Calculated properties

cubic RuCoTiSc (space group F-43m) / r2SCAN / L* value 78 / CIELAB red-green coordinate a* 0.00 / b* (CIELAB color) 0.00 / chroma C* 0.00
orthorhombic Zn6AuCu5 (space group Cmmm) / r2SCAN / ε′(633 nm) -10 / absorptive part ε2 of the complex permittivity for 633 nm light 5.5